{"formula": "MoSSe", "sg": "Pm", "case": "freestanding sheet, layer count 1", "xc": "LAK", "remark": "doubtful", "CBM depth below vacuum [eV]": 4.40}